Task: estimate the MACE-MPA-0 (machine-learned potential) result for NiSnSe [P2_13].
Answer: volume 18.9 Å³ per atom

Task: estimate the AM05 result for SnS [P-6m2].
Answer: density of states within about 0.2 eV of the Fermi level 0.258 states/eV per atom and mean Fermi velocity 7.160 10⁵ m/s